* CdMg₂O₃ (P-3m1): HSE12 cell volume per atom 10.5 Å3/atom
* Zn₂Ti₆C (P4/mmm): HSE06 cell volume per atom 15.1 Å3/atom
* Cu₄AgRh (F-43m): r²SCAN cell volume per atom 12.8 Å3/atom
* Si3GeTe4I4 (P1): PET-MAD-S 1.6+D3(BJ) (machine-learned potential) cell volume per atom 35.7 Å3/atom
* GaCe₃N (Pm-3m): PBEsol cell volume per atom 21.6 Å3/atom
* ordered Ge₀.₁₂₅Si₀.₈₇₅ (Amm2): GFN1-xTB (tight binding) cell volume per atom 22.3 Å3/atom
* Ga₂CaSiN₄ (I-42m), under 6 GPa pressure: SevenNet-l3i5 (machine-learned potential) cell volume per atom 11.6 Å3/atom
* IrTiSc (P-62m): OFR2 cell volume per atom 17.8 Å3/atom
* tetragonal barium tungstate: r²SCAN cell volume per atom 16.9 Å3/atom
* GaSnCsF₆ (P1): LDA cell volume per atom 16.8 Å3/atom
* Ca2FeH6 (Fm-3m): LDA cell volume per atom 8.9 Å3/atom
* MgCd4S5 (I-4m2): PBEsol cell volume per atom 24.3 Å3/atom
* InScCO (P6₃mc): LDA cell volume per atom 13.2 Å3/atom
* Al₂W₃Ti₃C₄ (P-3m1): PET-MAD-S 1.6 (machine-learned potential) cell volume per atom 12.6 Å3/atom
* HfSn2S4Se2 (Cm), -2.4% biaxial strain in the (001) plane: r²SCAN+D3(BJ) cell volume per atom 23.3 Å3/atom
* B₂PAs (I-42d), uniaxially strained by -1.5% along [110]: PBEsol cell volume per atom 12.4 Å3/atom
* PTaO₄ (Amm2): MACE-MPA-0+D3(BJ) (machine-learned potential) cell volume per atom 16.6 Å3/atom
* Al₂AgCuSe₂Te₂ (P1): r²SCAN cell volume per atom 25.9 Å3/atom
* Cu₂BeBr₂Cl₂ (Fmm2): PET-OMat-S+D3(BJ) (machine-learned potential) cell volume per atom 21.0 Å3/atom
* MoW₄Ta (Cmm2): r²SCAN cell volume per atom 16.1 Å3/atom
* NaBiF₄ (sodium bismuth fluoride) (I4₁/amd): HSE06 cell volume per atom 14.4 Å3/atom
* Sc₃Sb₂Se (Immm), uniaxially strained by -3.6% along [100]: PET-OMAD-S (machine-learned potential) cell volume per atom 22.5 Å3/atom
* Zn₅MgS₄Se₂ (P3m1), -1% biaxial strain parallel to (0001): optPBE-vdW cell volume per atom 21.7 Å3/atom
* Ta3NbW2Ag2 (Pmm2): PBEsol cell volume per atom 17.0 Å3/atom